A Zn atom (neighbours O at 1.96, 1.98, 2.02 and 2.02 Å; nearest metal Zn at 3.08 Å; 4.09 Å from the defect) at an O vacancy holding one H (charge 0; as H on metal; the missing O was bonded to 2 In and 1 Ga; nearest metals Ga at 1.8 Å, In at 2.0 Å, In at 3.0 Å, Zn at 3.1 Å and In at 3.8 Å) in amorphous InGaZnO4 of low density (4.75 g/cm³) was studied in LAK on r2SCAN geometries (remark: a learned potential made the glass; this form is never the stable one in HSE06), where its net s spin on the atom (in its PAW sphere) equals 0.001 electrons, its net p spin on the atom (in its PAW sphere) equals 0.003 electrons and its net d spin on the atom (in its PAW sphere) equals 0.005 electrons.